At the the study of doping limits (r2SCAN, against HSE06's band edges) level, Mg2GeO4 (space group Fd-3m) shows a p-type pinning level E_pin − E_VBM of 1.40 eV and a depth of the n-type pinning level below the bottom of the conduction band of 0.14 eV.